DFT results

SnO2 (P3221), (0001) surface, 8.5 Å film by CHGNet 0.3.0+D3(BJ) (machine-learned potential) => E$_{surf}$ 0.96 J/m2
cubic aluminum nitride (F$\bar{4}$3m), (110) surface plane, 4.6 Å slab by PET-MAD-S 1.6 (machine-learned potential) => E$_{surf}$ 2.57 J/m2
CHfNTi (R3m), (11$\bar{2}$0) surface plane, 7.8 Å slab by SevenNet-l3i5 (machine-learned potential) => E$_{surf}$ 2.82 J/m2
GeIrNb (Pnma), (010) surface plane, 5.9 Å slab by PET-OMat-S (machine-learned potential) => E$_{surf}$ 2.14 J/m2
C$_{3}$Hf$_{2}$Ti (P$\bar{3}$m1), (10$\bar{1}$0) surface plane, 8.3 Å slab by DFT (PBEsol) => E$_{surf}$ 4.17 J/m2
PtRh (R$\bar{3}$m), (11$\bar{2}$0) surface plane, 5.5 Å slab by DFT (PBE) => E$_{surf}$ 2.15 J/m2
half-Heusler HfNiSi, (110) surface plane, 10.1 Å slab by PET-OMat-S (machine-learned potential) => E$_{surf}$ 2.23 J/m2
Al$_{2}$As$_{3}$Ga (Imm2), (010) surface plane, 12.1 Å slab by PBE+D4 => E$_{surf}$ 1.01 J/m2
Al$_{2}$CoCu (P4/mmm), (110) surface plane, 8.1 Å slab by PET-OMat-S (machine-learned potential) => E$_{surf}$ 1.54 J/m2
As$_{6}$GaIn$_{5}$ (Cm), (010) surface plane, 6.5 Å slab by DFT (r2SCAN) (remark: doubtful: it includes the strain energy of another functional's geometry) => E$_{surf}$ 0.63 J/m2
HfO$_{4}$V (Pc), (010) surface plane, 9.9 Å slab by DFT (PBE) => E$_{surf}$ 1.20 J/m2
AlCu$_{4}$ (R$\bar{3}$m), (0001) surface plane, 10.4 Å slab by EAM (force field) => E$_{surf}$ 1.14 J/m2